r2SCAN meta-GGA gives monoclinic ordered PbGe$_{1.5}$Si$_{1.5}$ (Pm) a mass density of 5.832 g/cm3, a mean nearest-neighbor separation of 2.486 angstrom, a unit-cell edge length a of 5.939 angstrom, a b of 4.142 angstrom, a unit-cell parameter c of 8.294 angstrom and a β (conventional cell) of 90.33 °.
HSE06 hybrid DFT predicts that rhombohedral ordered InP$_{0.125}$As$_{0.875}$ (R3m) has a calculated electronic band gap of 0.46 eV.
HSE06 hybrid DFT gives monoclinic Ti$_{2}$MoZr$_{6}$N$_{3}$ (C2/m) (uniaxial strain ∥ [010]: -2%) an average volume per atom of 16.5 A^3/atom.
MACE-MPA-0 (machine-learned potential) predicts that cubic NbIrCu$_{4}$ (F-43m) has a softest optical mode frequency at q = 0 (negative if unstable) of 97.96 cm-1.
HSE06 hybrid DFT gives rhombohedral Mg$_{2}$SiGeSe$_{6}$ (R3) a calculated minimum vertical band gap of 1.301 eV and a directionally averaged hole effective mass (harmonic mean) of 0.475 m₀.
HSE12s+SOC gives tetragonal BaAg$_{2}$Ge$_{2}$ (I4/mmm) a calculated electronic band gap of 0.00 eV.
GGA-PBEsol predicts that trigonal TlMgAlCl$_{6}$ (P312) has a low-frequency dielectric constant of 9.1.
HSE06 hybrid DFT predicts that trigonal TiWSi$_{2}$C$_{4}$ (P3m1) has a calculated electronic band gap of 0.00 eV.
GGA-PBEsol predicts that Hf5Pd (P4/mmm) has an elastic stiffness coefficient c$_{33}$ of 141.2 GPa, an elastic stiffness coefficient c$_{44}$ of 75.10 GPa, a Poisson's ratio ν$_{H}$ in the Hill approximation of 0.327, a speed of sound (longitudinal, polycrystalline) of 3.702 km s⁻¹, a v$_{t}$ (polycrystal) of 1.879 km s⁻¹ and a Debye temperature Θ$_{D}$ from the average sound velocity of 230.2 K.
optB86b-vdW gives MnGe (P213) a magnetic moment per atom of 1.01 μB/atom. As measured, it has a saturation moment per atom of 0.95 μB (B20, in a saturating field, 5 K, approximate; field-induced technical saturation above about 13 T, helimagnet, magnetization curves).
GGA-PBEsol predicts that monoclinic La$_{4}$S$_{2}$TeSeH$_{4}$ (C2/m) (+1.6% (001) biaxial strain) has a low-frequency dielectric constant of 15.7.
r2SCAN meta-GGA gives tetragonal Zr$_{2}$TiAu (P4/mmm) a formation enthalpy of -0.31 eV/atom.